gaseous HfCl(NMe2), name: chloro(dimethylamido)hafnium by ωB97M-V//ωB97X-D3(BJ) (remark: not checked against measurements) → anion vertical detachment energy 0.73 eV
N dangling bond (backed by two Si) near the interface of SiO2 on Si3N4 (model 2), within non-crystalline Si₃N₄, 1.2 Å from interface no. 2 by HSE06 (remark: one site in one model; this method missed its lab check) → transition level above valence band of amorphous Si3N4 (0/-1) 1.56 eV
dissociative electron attachment to gas-phase BaF₂ yielding BaF⁻ + F by CCSD(T)//ωB97X-D3(BJ) (remark: not checked against measurements) → thermochemical threshold energy at 0 K 5.15 eV
amorphous Ga-Zn-O with Ga:Zn = 1:5, O atom (bonded to 1 Ga and 2 Zn; 3.11 Å from the defect) at interstitial H (charge -1; as a hydroxyl; nearest metals Zn at 2.5 Å, Zn at 2.6 Å, Zn at 2.7 Å, Zn at 3.0 Å and Zn at 3.0 Å) by LAK on r²SCAN geometries (remark: such values missed their lab check; a learned potential made the glass; it may ionize in a larger cell; metals trap two of the electrons, and in HSE06 such forms are almost never as stable as charge +1) → quadrupole coupling C_Q of ¹⁷O 4.55 MHz
TiAl₃ intermetallic (I4/mmm), vacancy-assisted zirconium migration, Al sublattice, paired with V_Al, rich limits at the elemental references or the onset of spontaneous vacancy formation, other compounds not considered by RPBE on r²SCAN geometries (remark: the same calculation in r2SCAN missed its lab check; an upper bound; diffusion in real samples may be far faster) → activation energy of diffusion with equilibrium vacancies (Ti-rich) 2.70 eV, activation energy of diffusion with equilibrium vacancies (Al-rich) 3.22 eV
amorphous SiO₂ surface with an OH density of 4.1 nm⁻², reaction O-H* + InMe3 → O-InMe2* + CH4 (InMe3 = trimethylindium) at a full inhibitor layer of (dimethylamino)trimethylsilane (bound by SiMe3(NMe2) + H* → SiC3H9* + C2H7N; 2.8 per nm²), less one molecule per cell,, 1.45 nm² periodic slab, gas held at 10 Pa by transition-state theory on ωB97M-V//r²SCAN+rVV10 (remark: not checked against measurements; one patch of a glass that a learned potential made; the slab has a lower form; with estimated vibrations) → log10 of the net rate per site in s⁻¹, ignoring competing reactions (150 °C) -2.7, log10 of the net rate per site in s⁻¹, ignoring competing reactions (250 °C) -2.6, log10 of the net rate per site in s⁻¹, ignoring competing reactions (350 °C) -2.5
AlB2-type NbB₂ (P6/mmm) by rev-vdW-DF2 (remark: not checked against measurements) → harmonic enthalpy of formation at 298 K -0.742 eV/atom
gas-phase reaction SiH2Cl2 + NH3 → SiHCl2(NH2) + H2 by r²SCAN-D4//PBE0-D3(BJ) (remark: not checked against measurements; the barrier from the reactants' complex may be much higher) → activation enthalpy at 298 K (one step, from separated reactants) 127.3 kJ/mol
double Se vacancy on adjacent sites of one atomic plane in an isolated puckered GeSe monolayer by HSE06 (remark: the same atoms are lower as another defect; such values missed their lab check) → transition level above valence band (+1/0) 0.11 eV, transition level below conduction band (+1/0) 1.80 eV, transition level relative to the vacuum level (+1/0) -5.00 eV, transition level above valence band (0/-1) 1.54 eV, transition level below conduction band (0/-1) 0.37 eV, transition level relative to the vacuum level (0/-1) -3.58 eV
Ti in place of one Co atom 0.1 Å below the Co/Si-terminated CoSi(100) surface by r²SCAN+rVV10 on rescaled rev-vdW-DF2 geometries (remark: the same calculation in rev-vdW-DF2 missed its lab check on pure metals; the slab may have a lower magnetic state) → segregation energy (from the like site 4.3 Å deep, negative if this site is favored) -1.38 eV
InGaZnO₄ in the amorphous state, O atom (neighbours In at 2.16 Å (which has 4 O), Zn at 2.16 Å (5 O), In at 2.17 Å (5 O), In at 2.37 Å (6 O); 2.69 Å from the defect) at an O vacancy holding one H (charge +1; as H on metal; the missing O was bonded to 3 In and 1 Zn; nearest metals Zn at 1.9 Å, In at 2.0 Å, In at 2.4 Å, In at 2.4 Å and Ga at 3.5 Å) by r²SCAN ΔSCF (remark: not checked against measurements; a learned potential made the glass; without the cell's charged background, about 0.2 eV higher per unit of positive charge) → core-level O 1s binding-energy shift (relative to its element's mean in the defect-free film) 0.17 eV
amorphous In-Ga-Zn oxide (In:Ga:Zn = 2:1:2), O atom (bonded to 2 Ga and 1 Zn; 2.87 Å from the defect) at an O vacancy (charge +2; the missing O was bonded to 2 Ga and 1 Zn; nearest metals Zn at 2.1 Å, Ga at 2.3 Å, Ga at 2.8 Å, Zn at 3.1 Å and In at 3.1 Å) by HSE06 on r²SCAN geometries (remark: such values missed their lab check; a learned potential made the glass) → quadrupole coupling C_Q of ¹⁷O 5.86 MHz
intermediate in the aqueous cleavage of the Si-H bond of Si(SiH3)2(OH)-H (a cluster model of silicon) by HF2⁻, 3 further explicit waters, etchant at 1 mol/L, associative path; at this point: adduct by ωB97M-V/SMD//B3LYP-D4 → Si-H Wiberg bond order (bond to the leaving group) 0.91, intrinsic atomic orbital charge on the central Si 0.73 e, intrinsic atomic orbital charge on the leaving H -0.17 e, Si-F Wiberg bond order (new bond) 0.33
gas-phase reaction HfCl4 + SiH(OSiH3)3 → HfHCl3 + SiCl(OSiH3)3, second reactant: a molecular model of a hydride; surface modeled: silica by PBE0-D3(BJ)//ωB97X-D3(BJ) (remark: not checked against measurements) → reaction enthalpy at 298 K 94.7 kJ/mol
TS1 of Si(NH₂)₃-NHSi(CH₃)₃ + H2O (Si–N scission, H₃PO₄-assisted, aqueous, SiCN cluster model), 3 further explicit waters, etchant at 1 mol/L, associative path; at this point: Si-O forms by ωB97M-V/SMD//B3LYP-D4 → Si-N Wiberg bond order (bond to the leaving group) 0.80, intrinsic atomic orbital charge on the central Si 1.73 e, intrinsic atomic orbital charge on the leaving N -1.19 e, Si-O Wiberg bond order (forming bond) 0.21
amorphous In-Ga-O with In:Ga = 3:1, In atom (bonded to 6 O; 3.08 Å from the defect) at interstitial H (charge -1; as a hydroxyl; nearest metals In at 2.6 Å, Ga at 2.6 Å, In at 2.8 Å, In at 2.8 Å and In at 3.1 Å) by LAK on r²SCAN geometries (remark: such values missed their lab check, which had only other elements; a learned potential made the glass; it may ionize in a larger cell; metals trap two of the electrons, and in HSE06 such forms are almost never as stable as charge +1; includes a lasting rearrangement of the glass) → quadrupole coupling C_Q of ¹¹⁵In 112 MHz